Within DFT (PBEsol), a (100)-oriented film of TaIr₂Ga (~8 Å thick ({110} of the parent tetragonal lattice), outermost Ga replaced by Cd) is found to have a mean nearest-neighbour distance of 2.680 Å, a thickness excluding van der Waals radii of 7.073 Å and a substituent–host NN distance in the slab of 2.887 Å.